r2SCAN meta-GGA predicts that vacant O site in a stack of (010)-oriented monoclinic HfO2 between TiN(001) contacts with 3.7×10¹⁴ more O atoms per cm² (d = 2.0 Å from the electrode's outermost plane, interface 1, 2 Hf + 1 Ti coordination, 9.4×10¹³ cm^-2) (remark: one site in one model; only metastable here; includes a wider rearrangement of the stack; not checked against measurements) has a formation energy at the electrode's Fermi level (against O2 molecules) of 6.06 eV, a scavenging energy to move this site's O into the electrode (negative if favourable) (on an inner site of the electrode's N, which is pushed towards the interface or into it) of 6.98 eV, a scavenging energy to move this site's O into the electrode (negative if favourable) (in a vacancy of N that the electrode already has) of 1.71 eV and an energy to move this site's O to the nearer interface (negative if favourable) of 3.74 eV.